Q: What does r²SCAN+rVV10 give for BaCuSb2Te4 (Cmcm)?
A: The mean Bader effective charge QB of Ba is 1.41 e, the mean Bader effective charge QB of Cu is 0.18 e, the mean Bader effective charge QB of Sb is 0.53 e and the mean Bader effective charge QB of Te is -0.66 e.

Q: What does r²SCAN+rVV10 give for C18H20B2F6MnN12Sb (P-1)?
A: The mean Bader effective charge QB of F is -0.73 e.

Q: What does r²SCAN+rVV10 give for rhombohedral Tl₄CeY₃S₈ (R3̄m, no. 166)?
A: The mean Bader effective charge QB of Tl is 0.61 e, the mean Bader effective charge QB of Ce is 1.86 e, the mean Bader effective charge QB of Y is 2.02 e and the mean Bader effective charge QB of S is -1.30 e.

Q: What does r²SCAN+rVV10 give for C10H8Cl4CuN2 (P-1)?
A: The mean Bader effective charge QB of N is -1.30 e, the mean Bader effective charge QB of H is 0.11 e, the mean Bader effective charge QB of Cu is 1.05 e, the mean Bader effective charge QB of C is 0.23 e and the mean Bader effective charge QB of Cl is -0.42 e.